Simulation summary

formula; case; method; remark; equilibrium trap charge state with EF at Ev of a-In2O3 [e]; stable defect charge for the Fermi level at the bottom of the conduction band of amorphous In2O3 [e]
N_O with added F near the a-HfO2/a-In2O3 interface; 0.6 Å into the amorphous In2O3 from interface 1; TASK; "one site in one model; shallow levels aren't counted; the defect moves or rebonds away from this site; a more oxidized form may be more stable; its depth differs with its charge"; 4; -2